DFT results

Task: estimate the PBEsol on HSE06 geometries result for the complex formed by an iron-on-gallium substitution and a nitrogen self-interstitial in GaN (charge +2, spin 2, about C1 symmetry, nucleus: Ga with 4 N at 1.93 to 1.96 Å, 3.18 Å from the atom with the most spin) (remark: may be spin-contaminated).
Answer: ⁶⁹Ga quadrupole coupling constant -7.97 MHz and Voronoi spin population of the atom 0.010 electrons